Ac$_2$CdO$_4$ in Pbca by r²SCAN -> magnetic moment per atom 0.00 μB/atom
AlCsMgTe$_3$ in C2/c by r²SCAN+rVV10 -> magnetic moment per atom 0.00 μB/atom
TbCuS2 in P21/c by r²SCAN+rVV10 (remark: 4f moments left out) -> magnetic moment per atom 0.00 μB/atom
N$_{11}$Na$_2$Nb$_5$Ti$_4$ in P$\bar{6}$m2 by r²SCAN -> magnetic moment per atom 0.00 μB/atom